Simulation summary

crystal & symmetry & functional & a-axis length [angstrom] & cell length b [angstrom] & cell length c [angstrom] & ρ$_{calc}$ [g cm⁻³] & avg. NN distance r$_{NN}$ [angstrom] & β angle of the conventional unit cell [deg] \\
\hline
PtNi$_7$Ge$_2$Si$_6$ & Pm, monoclinic & PBEsol & 5.224 & 3.384 & 11.36 & 7.604 & 2.297 & 90.16 \\